A surface Hf atom (bonded to 6 O; 0.8 Å below the adsorbate-free surface's top heavy atom) beside intact adsorbed AlMe2(OiPr) on bare monoclinic HfO2(001) (coverage 0.95 per nm²) was studied in r2SCAN ΔSCF on r2SCAN+rVV10 geometries (remark: its lab check passed, but had no case like this; the surface is metastable, as it has a lower form; at best metastable, as a reacted form is lower; a bond of the surface opens; less sure for a transition metal in a compound), where its Hf 4f7/2 BE shift from the substrate signal equals -0.02 eV, its Hf 4f7/2 XPS shift due to initial-state effects, measured from the substrate's own peak equals -0.15 eV and its final-state component of the Hf 4f7/2 CLS (referenced to the substrate line) equals 0.13 eV. The band of the antisymmetric C-H stretch of CH3 bonded to C (8 modes per cell) at the reacting site after the step O-SiMe3* + [AlMe2(OiPr)]2 → O-Al2Me3(OiPr)2* + SiMe4 (earlier: SiMe3(NMe2) binds at O-H and loses NMe2 as HNMe2) on α-cristobalite SiO2(101) with 4.9 single silanols per nm² (1.6 nm² cell) was studied in GGA-PBEsol (remark: not checked against measurements; the product may have lower forms; rough, from few k-points), where its infrared band strength per cell, summed over the two in-plane axes equals 72 km/mol.